First-principles data

monoclinic CoNi₃Ge₄(1 0 2) in Pm (spin-unpolarized) was studied in DFT (PBEsol), where its surface formation energy equals 1.78 J/m^2.

Within r2SCAN+rVV10, CrB-type vanadium monoboride(0 1 0) is found to have a surface formation energy of 4.39 J/m^2.

Within r2SCAN meta-GGA, the (011) surface of BaAl2Te2Se2 in Cccm is found to have a surface formation energy of 0.20 J/m^2.

The (11-1) surface of CaNiGe2O6 in C2/c was studied in r2SCAN meta-GGA, where its surface formation energy equals 1.13 J/m^2.

The (10-11) surface of LiSrP in P63/mmc was studied in r2SCAN meta-GGA (remark: may be polar), where its surface formation energy equals 1.04 J/m^2.

The (0001) surface of 1T-Nb2CS2 in P-3m1 was studied in r2SCAN+rVV10, where its surface formation energy equals 0.21 J/m^2.

orthorhombic Sr₃In₂P₄(1 1 0) in Pnnm was studied in r2SCAN meta-GGA, where its surface formation energy equals 0.72 J/m^2.

The (01-12) surface of CdSnBiAs in R3m was studied in RPBE, where its surface formation energy equals 0.07 J/m^2.